Calculated properties

[DFT (PBEsol)] TiNb2Ge6 (space group C222), antimony substituting for germanium (next to 5 Ge, 2 Nb and 3 Ti), 1 in 24: density of states within about 0.4 eV of the Fermi energy = 0.351 states/eV per atom
[DFT (PBEsol)] Ba2RuZnN (space group P4/mmm), oxygen substituting for nitrogen, 1 in 6: density of states within about 0.4 eV of the Fermi energy = 0.523 states/eV per atom
[hybrid DFT (HSE06)] Ca2MgPd3Sb4 (space group P-4m2), scandium substituting for calcium, 1 in 8: density of states within about 0.4 eV of the Fermi energy = 0.281 states/eV per atom
[HISS] Sc8CAs3S3 (space group R-3m), Ge substituting for As, 1 in 6: density of states within about 0.4 eV of the Fermi energy = 0.396 states/eV per atom